With HSE06, we obtain for Mn$_2$RuAl$_3$ (P4/mmm) a density of states within about 0.2 eV of the Fermi level of 0.220 states/eV per atom, a spin polarisation near the Fermi level of -34.66 % and a largest spin moment on one atom of 3.999 μB.